With LAK on r²SCAN geometries, we obtain for a Zn atom (bonded to 5 O; 2.37 Å from the defect) at interstitial H (charge +1; as a hydroxyl; nearest metals Zn at 2.3 Å, Zn at 2.4 Å, In at 2.5 Å, Ga at 2.7 Å and Ga at 3.4 Å) in amorphous InGaZnO4 with a low mass density of 5.53 g cm⁻³ (remark: such values missed their lab check; a learned potential made the glass) a C_Q(⁶⁷Zn) of 14.0 MHz.